Simulation summary

## Cs2PdI6 [I4/mmm], (100) surface, 18.5 Å film
r2SCAN meta-GGA results
IP: 6.2 eV

## Fe4Ni [Fmmm, no. 69]
DFT (PBEsol) results
density of states within about 0.2 eV of the Fermi energy: 1.076 states/eV per atom
spin polarisation of the electronic states near the Fermi level: 9.80 %
highest spin magnetic moment among all atomic sites: 2.325 Bohr magnetons